First-principles data

1. two-dimensional WS2 monolayer, one impact of a neutral 5 eV H atom, incident along the normal, on a line that passes 0.49 Å from S at the top and 1.42 Å from W 1.6 Å below the top, slab at 0 K, depths below the host's highest atom, negative above it: r2SCAN molecular dynamics (remark: one trajectory, not a mean) kinetic energy of the slab (at 11.3 fs) 0.28 eV, kinetic energy of the slab (at 13.4 fs) 0.25 eV, kinetic energy of the slab (at 17.6 fs) 0.18 eV, kinetic energy of the slab (at 21.8 fs) 0.10 eV, kinetic energy of the slab (at 28 fs) 0.04 eV, kinetic energy of the slab (at 32.2 fs) 0.06 eV
2. clean Si(100) (p(2×2), buckled dimers), one impact of a neutral 25 eV Br atom, incident along the normal, on a line that passes 1.79 Å from Si at the top and 0.84 Å from Si 1.4 Å below the top, slab at 0 K, depths below the host's highest atom, negative above it: r2SCAN molecular dynamics (remark: one trajectory, not a mean) kinetic energy of the slab (at 1.1 fs) 0.00 eV, kinetic energy of the slab (at 9.1 fs) 0.01 eV, kinetic energy of the slab (at 17 fs) 0.03 eV, kinetic energy of the slab (at 24.8 fs) 0.08 eV, kinetic energy of the slab (at 32.6 fs) 0.23 eV, kinetic energy of the slab (at 38.5 fs) 1.64 eV
3. bare MgO(100) slab, one impact of a neutral 35 eV Ar atom, incident along the normal, aimed at a point 0.1 Å from the highest Mg atom, on a line that passes 0.10 Å from Mg at the top and 0.09 Å from O 2.1 Å below the top, slab at 0 K, depths below the host's highest atom, negative above it: r2SCAN molecular dynamics (remark: the total energy wasn't well conserved; one trajectory, not a mean) kinetic energy of the slab (at 45.4 fs) 15.51 eV, kinetic energy of the slab (at 79 fs) 12.41 eV, kinetic energy of the slab (at 97.8 fs) 12.66 eV, kinetic energy of the slab (at 113.9 fs) 14.75 eV, kinetic energy of the slab (at 149 fs) 11.27 eV, kinetic energy of the slab (at 166.3 fs) 9.56 eV
4. Cl-covered monoclinic HfO2(-111) with 2.3 terminal (on-top) and 6.9 bridging Cl per nm², one impact of a neutral 25 eV Ar atom, incident along the normal, aimed at a point 0.1 Å from the middle of the widest gap between the top atoms, on a line that passes 0.14 Å from O 0.6 Å below the top and 1.89 Å from Hf 0.1 Å below the top, slab at 0 K, depths below the host's highest atom, negative above it: r2SCAN molecular dynamics (remark: the total energy wasn't well conserved; one trajectory, not a mean) kinetic energy of the slab (at 39.9 fs) 3.87 eV, kinetic energy of the slab (at 41.8 fs) 5.37 eV, kinetic energy of the slab (at 86.1 fs) 11.13 eV, kinetic energy of the slab (at 158.7 fs) 7.45 eV, kinetic energy of the slab (at 221.7 fs) 8.81 eV, kinetic energy of the slab (at 263.7 fs) 8.95 eV